Simulation summary

When an O vacancy holding one H (charge 0; as H on metal; the missing O was bonded to 2 In and 2 Ga; nearest metals Ga at 2.0 Å, Ga at 2.0 Å, In at 2.5 Å, In at 2.5 Å and In at 3.5 Å) in a-In–Ga–Zn–O with cation ratio In:Ga:Zn = 2:3:1 is calculated with HSE (remark: not checked against measurements; a learned potential made the glass; a separate and much higher structure than the next lower charge's), the excess energy over the mean of the next higher and next lower charge states (positive means never the ground state) is 1.73 eV.

When interstitial H (charge 0; as H on metal; nearest metals Zn at 1.7 Å, Zn at 1.7 Å, Ga at 2.7 Å, Zn at 3.1 Å and In at 3.2 Å) in a-In–Ga–Zn–O with cation ratio In:Ga:Zn = 1:1:2 is calculated with HSE (remark: not checked against measurements; a learned potential made the glass; the structure isn't a minimum in HSE06), the ΔE vs. mean of neighbouring charge states (positive if this form is never stable, hydride at -1 only) is 2.18 eV.

We ran HSE on an O vacancy holding one H (charge 0; as H on metal; the missing O was bonded to 2 Ga and 1 Zn; nearest metals Ga at 1.8 Å, Ga at 2.1 Å, Zn at 2.4 Å, Ga at 3.6 Å and Ga at 3.6 Å) in amorphous oxide of Ga and Zn in the atomic ratio 2:1 (remark: not checked against measurements; a learned potential made the glass; it may ionize in a larger cell) and found that its excess energy over the mean of the next higher and next lower charge states (positive means never the ground state) is 0.78 eV.